## bare β-Ga2O3(010), surface Ga atom (bonded to 5 O; 1.7 Å below the adsorbate-free surface's top heavy atom) beside reacted SiCl4 (split into Cl2Si (on O) and 2 × Cl (on Ga)), coverage 0.73 per nm²
r²SCAN ΔSCF on r²SCAN+rVV10 geometries results
remark: its lab check passed, but had no case like this; the surface is metastable, as it has a lower form; other products may be lower
ΔEB(Ga 2p3/2) relative to the substrate line: 0.85 eV
initial-state contribution to the substrate-referenced gallium 2p3/2 binding-energy shift: 0.89 eV
final-state contribution to the Ga 2p3/2 core-level shift relative to the substrate peak: -0.04 eV